r2SCAN gives an O atom (bonded to 3 In and 1 Ga; 3.52 Å from the defect) at interstitial H (charge +1; as a hydroxyl; nearest metals Ga at 2.4 Å, Ga at 2.6 Å, Ga at 2.8 Å, In at 3.1 Å and Zn at 3.1 Å) in amorphous InGaZnO_x (In/Ga/Zn molar ratio 2/1/1) (remark: such values missed their lab check; a learned potential made the glass) a ¹⁷O quadrupole coupling constant (C_Q) of -2.83 MHz and a η_Q of 0.88.